Simulation summary

* clean RuAl(110), Si atom (in C4H11NSi; bonded to H and N, and to 2 Ru and Al of the surface) of reacted SiH3(NEt2) (split into C4H11NSi (on Al and Ru) and 2 × H (on Ru)), θ = 1.00 nm⁻²: r²SCAN on r²SCAN+rVV10 geometries (remark: other products may be lower) Bader charge on Si in the ground state 1.66 e, final-state Bader charge of Si, including the core-hole charge 0.65 e, increase in the adsorbate's Bader electron population with the core hole (an overestimate of the charge transfer) 1.53
* Si [Fd-3m], cleavage through a sheet of Bi on Si sites in the (100) plane, 1.69 Bi per nm² or 1 per 4 primitive cells of the plane, neutral cell, cut between atomic planes 1.36 Å apart: r2SCAN meta-GGA rigid decohesion energy at an opening of 2.2 Å 3.554 J/m2, unrelaxed W_sep at large separation 3.851 J/m2
* low-density amorphous structure of InGaZnO₄ at 5.53 grams per cubic centimetre, In atom (bonded to 5 O at 2.04 to 2.30 Å), sample 1, generated by quenching, no defect introduced: r2SCAN meta-GGA (remark: such values missed their lab check, which had only other elements; a learned potential made the glass) nuclear quadrupole interaction constant C_Q(¹¹⁵In) -283 MHz, EFG tensor asymmetry 0.87
* isolated neutral Kr–Rh diatomic system, state: lowest found, energy reference: free atoms: scalar-relativistic r²SCAN (remark: not checked against measurements) E_int at R = 0.3 Å 9879.1 eV, E_int at R = 0.35 Å 6643.9 eV, E_int at R = 0.4 Å 4706.0 eV, E_int at R = 0.45 Å 3344.9 eV, E_int at R = 0.5 Å 2386.1 eV, E_int at R = 0.6 Å 1315.4 eV
* bilayer SnS₂ (antiparallel, midway between AbC AcB and AbC BaC), in-plane lattice strained -4% along both axes, site letters run upward, cations lowercase and anions uppercase: r²SCAN+rVV10 (remark: not checked against measurements) energy referenced to the AbC AcB stacking order 12.84 meV per unit cell, vertical distance between the nearest atomic planes of adjacent layers 3.240 Å
* zb-GaN:Er with Er on 41.7% of cation sites, fully relaxed Ga₂₈Er₂₀N₄₈ supercell, one special quasi-random structure: DFT-LDA (remark: not checked against measurements) energy relative to the wurtzite phase 74.5 meV per formula unit
* dissociation of adsorbed NiCl₂ into adsorbed NiCl and Cl on the Ni/Si-terminated NiSi(111) surface: RPBE//rev-vdW-DF2 (remark: it probably has a faster way to split) activation energy from the adsorbed reactant 0.18 eV, E_TS relative to the gas-phase reactant -2.77 eV
* amorphous In-Ga-Zn oxide (In:Ga:Zn = 1:1:4), O atom (neighbours Ga at 1.85 Å (which has 4 O), Zn at 2.01 Å (4 O), Zn at 2.01 Å (5 O), Zn at 2.03 Å (4 O)), defect-free, quenched sample 4: HSE06 ΔSCF on r²SCAN geometries (remark: not checked against measurements; a learned potential made the glass) E_B(O 1s) − ⟨E_B(O 1s, defect-free film)⟩ 0.61 eV
* gaseous bis(hexafluoroacetylacetonato)palladium (Pd(hfac)2), O atom (bonded to C and Pd; one of 4 alike), isolated molecule: RPBE ΔSCF on r²SCAN+rVV10 geometries (remark: its lab check passed, but lacked some of these elements) O 1s core-electron binding energy (CEBE) relative to vacuum after calibration to a single measured line 538.73 eV, oxygen 1s core-electron binding energy shift (ΔCEBE) from O bonded to 2 H in gaseous H₂O -1.17 eV
* elementary step CHCHCHCHC* + * → CCHCHCHC* + H* on Ir(111): RPBE//rev-vdW-DF2 (remark: not checked against measurements) Δ_rE for separately adsorbed species -0.25 eV
* (101) surface of α-cristobalite SiO₂ with 4.9 fluorine atoms per square nanometer, etch step (*O)SiF3 + H2O(g) → *OH + SiF3(OH)(g) (H2O breaking the last Si-O back bond; once the site has reacted with 2 HF), A_cell = 1.63 nm²: HSE06-D3(BJ)//r²SCAN+rVV10 with a ωB97M-V cluster correction (remark: r2SCAN+rVV10 missed its lab check on barriers) E_act (adsorbed reactants → TS) 1.42 eV, transition-state energy relative to the separated reactants 0.90 eV, activation energy of the reverse reaction starting from the adsorbed products 1.26 eV
* gaseous BiMe2Ph: PBE0-D3(BJ) shortest Bi-C distance, centre to ligand 2.242 Å, longest Bi–C coordination distance at the Bi center 2.248 Å, q_IAO of the central Bi 0.72 e, atoms-in-molecules (AIM) charge of the central Bi atom 0.98 e
* the gas-phase dissociative electron attachment e⁻ + MoO(Me-amd)2 → MoO(Me-amd)⁻ + Me-amd, Me-amd: N,N'-dimethylacetamidinato: ωB97M-V//ωB97X-D3(BJ) (remark: not checked against measurements; a ground state's spin is unsure) thermochemical threshold at 0 K 4.36 eV
* F in an interstitial site at the commensurate MoSi₂(110)/TiN(111) interface, MoSi₂ in its tetragonal form and TiN with Ti termination, area per solute 0.71 nm², supercell with 4:9 surface cells, rotation angle 0.1°, in-plane strains in TiN of 0.9% and 0.6%: r2SCAN meta-GGA (remark: not checked against measurements; an idealized interface, with no sites tried inside the TiN; the conductor would break within itself first) free-surface segregation energy (interstitial, bulk MoSi₂ reference, solute on the MoSi₂ fracture face, negative = binding) -6.37 eV
* gaseous SnH2(NH2)2⁻, doublet, anion of: diamidodihydridotin: ωB97X-D3(BJ) (remark: the ion is at best metastable) stockholder (Hirshfeld) charge on Sn 0.05 e, Hirshfeld charge of the least positive terminal H on the central Sn -0.20 e, highest Hirshfeld charge on a terminal H atom bonded to the central Sn -0.17 e, Hirshfeld charge of the most electron-rich amido ligand -0.35 e, most positive Hirshfeld fragment charge of an amido ligand -0.32 e, Hirshfeld spin population ρ_spin(Sn) 0.55
* rutile TiO₂ with 2 Ti replaced by Y and 1 oxygen vacancy in a supercell of 8 formula units, most stable configuration found, (101)-oriented film coherently strained on MoO₂, P1 symmetry, axes of the ideal rutile cell, monodomain, 0 K, fixed strain: r²SCAN+rVV10 with PBEsol's Born charges and ε∞ (remark: this method missed its lab check; undoped rutile TiO2 comes out much too soft) average static permittivity ⟨ε_s⟩ 33.7, static ε_r perpendicular to the film surface 39.8, static dielectric constant along a 28.2, b-axis static dielectric constant 29.3, ε_c(0) 43.4
* baddeleyite-type hafnium oxide, oxygen divacancy, charge -1, spin 1/2, on the O site with 4 Hf at a mean 2.20 Å and the O site with 4 Hf at a mean 2.20 Å, about Ci symmetry, nucleus: Hf with 6 O at 2.04 to 2.26 Å, 3.32 Å from the atom with the most spin, mean of 2 alike: DD-PBE0 on HSE06 geometries (remark: hardly checked against measurements for such a metal; the orbital term is left out, and may be large; the isotropic part lacks core polarization) isotropic hyperfine coupling constant of ¹⁷⁷Hf -12.2 MHz, b(¹⁷⁷Hf) in A∥ = a + 2b 2.95 MHz
* Cl-adsorbed Al(100) (θ = 0.8 Cl/nm², initially adsorbate-free surface), reaction 1/2 Cl2(g) → Cl(surface), 1.27 nm² slab cell: RPBE//r²SCAN+rVV10 (remark: r2SCAN+rVV10 missed its lab check) average ΔE of reaction over the coverage range from zero to the present coverage -1.75 eV
* gas-phase DEA reaction ZrCl₄(PH₃) + e⁻ → ZrCl₃(PH₃) + Cl⁻: ωB97M-V//ωB97X-D3(BJ) (remark: not checked against measurements) thermochemical threshold at 0 K 1.07 eV
* perovskite CaTiO₃ with 1 substitutional Ca_Ti and 1 V_O in 8 formula units, lowest-energy configuration found, zero stress, space group P1: DD-PBE0 on r²SCAN+rVV10 geometries (remark: not checked against measurements) calculated energy band gap 4.0 eV
* nitrogen-on-oxygen substitutional defect in In₂O₃ (amorphous), site: O, original bonds: O–In 2.09 Å, O–In 2.10 Å, O–In 2.17 Å: DD-PBE0 (remark: a learned potential made the glass; not checked against measurements, and a related check on crystals missed; one site in one model) reaction energy for filling the oxygen vacancy with ½N₂ (charge state 0 → -1, Fermi level at the CBM, negative if favorable) 1.03 eV, reaction energy for filling the oxygen vacancy with ½N₂ (charge state +2 → -1, Fermi level at the CBM, negative if favorable) 1.34 eV
* removal of one fluorine atom from an isolated WF₄Cl molecule to leave WF₃Cl: B2GP-PLYP-D3(BJ)//ωB97X-D3(BJ) (remark: not checked against measurements; a ground state's spin is unsure) bond dissociation energy D_0 4.84 eV
* amorphous 3:1:1 indium-gallium-zinc oxide, O atom (bonded to 3 In and 1 Ga; 3.86 Å from the defect) at an O vacancy holding two H (charge +2; as one H on metal and a hydroxyl; the missing O was bonded to 3 In; nearest metals In at 1.8 Å, In at 2.5 Å, In at 2.7 Å, Zn at 3.3 Å and In at 3.5 Å): LAK on r²SCAN geometries (remark: such values missed their lab check; a learned potential made the glass) ¹⁷O quadrupolar coupling constant C_Q 2.09 MHz
* lithium niobate (LiNbO₃) [R3c], LiNbO₃-type crystal, [01̄11] shear loading on (011̄2), cell otherwise free to relax: r2SCAN meta-GGA τ_true(γ = 16.6%) 10.6 GPa, τ_true(γ = 17.5%) 10.5 GPa, τ_true(γ = 17.9%) 10.1 GPa, τ_true(γ = 18.4%) 9.56 GPa, τ_true(γ = 19.2%) 8.16 GPa, τ_true(γ = 21%) 6.09 GPa
* dissociative electron capture by NbBr yielding Nb⁻ + Br in the gas phase: B2GP-PLYP-D3(BJ)//ωB97X-D3(BJ) (remark: not checked against measurements; includes a large, rough spin-orbit shift; an atom's spin-orbit lowering may be too small) thermochemical threshold at 0 K 3.33 eV
* aluminum nitride (AlN), substitutional tantalum on the aluminum site, lowest-energy configuration for each charge state: HSE06 hybrid DFT (remark: not checked against measurements) relaxation volume at charge +1, Fermi level at the top of the valence band 6.3 Å³, relaxation volume in charge state +1 with the Fermi level at the conduction band minimum 13.3 Å³, dE_f/dε_∥ ((001) biaxial strain, tension positive, charge state +1, E_F = E_VBM) -103 meV/%, strain sensitivity of the defect formation energy under [100] uniaxial tensile stress, signed minimum over orientations (q = +1, Fermi level at VBM) -56 meV/%, maximum strain derivative of the defect formation energy over orientations, uniaxial tension along [100], charge state +1, Fermi level at the VBM -27 meV/%
* the gas-phase ion-pair formation e⁻ + SiH3(CF3) → SiH3⁺ + CF3⁻ + e⁻: ωB97M-V//ωB97X-D3(BJ) (remark: not checked against measurements) thermochemical threshold at 0 K 9.86 eV
* molybdenum disilicide (MoSi₂) [I4/mmm], substitutional gold on the molybdenum site: optB86b-vdW on r²SCAN geometries (remark: not checked against measurements; may not be converged with the cell's size) solution energy of Au relative to bulk Au and bulk Mo 3.78 eV
* o-HfO₂ (Pca2₁, polar) with 3.12% of O sites vacant and uncompensated, Hf₃₂O₆₂ supercell, 0% biaxial strain in the (111) film plane, monodomain, long axis in direction 1 and fluorite-referenced polarization in direction 3: DFT-LDA (remark: not checked against measurements) e33 -1.76 C m⁻², e31 -1.15 C m⁻², e32 -1.35 C m⁻², e15 -0.12 C m⁻², e24 0.73 C m⁻²
* Rh(111)/double-layer graphene coincidence interface containing Si, one solute in every 0.81 nm², 13:16 surface cells coincident, 13.9° twist, graphene lattice strained by -1.6% and -1.6%: r²SCAN+rVV10 (remark: the same calculation in r2SCAN missed its lab check; an idealized interface, with no sites tried inside the graphene; the host has moments that may be an artifact) Rice-Wang change in work of separation per solute atom, solute on the Rh fracture surface (negative if embrittling) -0.04 eV, work of separation with solute minus that without, per area (solute on the Rh side of the fracture) -0.01 J/m2
* isolated neutral Sc–Os diatomic system, energies in the center-of-mass system, classical scattering by the repulsive branch of the lowest state identified: scalar-relativistic MP2 (remark: not checked against measurements; far from CCSD(T), as second order isn't enough) σ_m at 100 eV 3.92 Å², σ_m at 300 eV 2.60 Å², σ_m at 1000 eV 1.49 Å²
* an N dangling bond (backed by two Si) near the interface of Si3N4 on the polar faces of Al0.25Ga0.75N, 3.3 Å into the amorphous Si3N4 from interface 2, the N face, (000-1), of Al0.25Ga0.75N against Si3N4, total charge 0, reaction: N• + H2 → N-H + H: LC-ωPBE (remark: one path at one site in one model; the released atom ends up bonded, not free; an end point may not be fully relaxed; the path dips below its end; not checked against measurements) E_FS relative to neutral DB + H₂(g) -1.21 eV